DFT results

Calculations on TiRuNi2 [P4/mmm, no. 123] with LAK yield a formation energy of -0.30 eV per atom. Calculations on BaPdInAl [R3m, no. 160] with r²SCAN yield a formation energy of -0.57 eV per atom. With WC, we obtain for Sc3SiTe2 [Immm, no. 71] (remark: doubtful: it includes the strain energy of another functional's geometry) a formation energy of -1.08 eV per atom. Calculations on MgHfF6 [C2/m, no. 12] with rev-vdW-DF2 yield a formation energy of -3.78 eV per atom. With MACE-MPA-0 (machine-learned potential), we obtain for Sn2MnTe4 [C2/m, no. 12] a formation energy of -0.22 eV per atom. Calculations on Sn2TeSe4S2 [C2, no. 5] with rVV10 yield a formation energy of -0.24 eV per atom. With optB88-vdW, we obtain for LaYAuGe [Amm2, no. 38] (remark: doubtful: it includes the strain energy of another functional's geometry) a formation energy of -0.85 eV per atom. Calculations on RbInSe [Cmcm, no. 63] with PET-MAD-S 1.6 (machine-learned potential) yield a formation energy of -0.97 eV per atom. With LAK, we obtain for Cd2Al2O5 [R3m, no. 160] (remark: doubtful: it includes the strain energy of another functional's geometry) a formation energy of -2.20 eV per atom. With PET-OMat-S (machine-learned potential), we obtain for In3Se2S2 [C2/m] a formation energy of -0.50 eV per atom. Calculations on TiNiP [P-6m2, no. 187] with PET-OMat-S (machine-learned potential) yield a formation energy of -0.94 eV per atom. Calculations on MoPd3 [R-3m] with HSE yield a formation energy of -0.07 eV per atom. Calculations on Ti2SnS6 [P-3m1, no. 164] with GGA-PBEsol (remark: doubtful: it includes the strain energy of another functional's geometry) yield a formation energy of -1.04 eV per atom. With r²SCAN, we obtain for Mg3Si2 [P4/mbm, no. 127] a formation energy of -0.05 eV per atom. Calculations on SbTeSe [C2/m, no. 12] with HSE (remark: doubtful: it includes the strain energy of another functional's geometry) yield a formation energy of -0.13 eV per atom. With TM, we obtain for CaIr2Al3 [P4/mmm, no. 123] a formation energy of -0.62 eV per atom. Calculations on Au5SiP [P4/mmm, no. 123] with LDA yield a formation energy of 0.19 eV per atom. With optB88-vdW, we obtain for GaBiIn2S6 [Cm, no. 8] a formation energy of -0.63 eV per atom. Calculations on WCo8 [I4/mmm, no. 139] with optB88-vdW (remark: doubtful: it includes the strain energy of another functional's geometry) yield a formation energy of 0.04 eV per atom. Calculations on In4GaPSb4 [R3m, no. 160] with MS-B86bl (remark: doubtful: it includes the strain energy of another functional's geometry) yield a formation energy of -0.06 eV per atom. Calculations on MgRuGa [Cmcm, no. 63] with r²SCAN yield a formation energy of -0.27 eV per atom. With r²SCAN, we obtain for TaVC2 [Pmmn, no. 59] a formation energy of -0.63 eV per atom. Calculations on Ga4NP3 [R3m] with PET-OMAD-S (machine-learned potential) yield a formation energy of -0.28 eV per atom. With WC, we obtain for Hf2TaWC4 [Cmmm, no. 65] (remark: doubtful: it includes the strain energy of another functional's geometry) a formation energy of -0.66 eV per atom. Calculations on Al2NP [Pmc21, no. 26] with r²SCAN yield a formation energy of -1.01 eV per atom. Calculations on Hf2Ta2Al3 [P6/mmm] with SCAN yield a formation energy of -0.23 eV per atom. Calculations on Au3Sn2Pb [R32, no. 155] with LDA yield a formation energy of -0.18 eV per atom. Calculations on Cs4Sr4AsPBi2 [I4mm, no. 107] with AM05 (remark: doubtful: it includes the strain energy of another functional's geometry) yield a formation energy of -0.70 eV per atom. With rVV10, we obtain for SiGeBi2Se6 [P31m, no. 157] a formation energy of -0.35 eV per atom. Calculations on AgNaCdSiS4 [I-4, no. 82] with MACE-MPA-0 (machine-learned potential) yield a formation energy of -0.67 eV per atom. With HSE, we obtain for Al2SeSTe [Cc, no. 9] a formation energy of -0.95 eV per atom. Calculations on Pt2ZnGa2 [P-3m1] with SCAN (remark: doubtful: it includes the strain energy of another functional's geometry) yield a formation energy of -0.69 eV per atom.